First-principles data

According to DFT-r2SCAN, Ga2In3BAs6 (space group P3m1) has a unit cell dimension a of 4.076 Å, a lattice parameter c of 20.15 Å, a ρ of 5.408 g/cm^3 and a mean NN distance of 2.424 Å.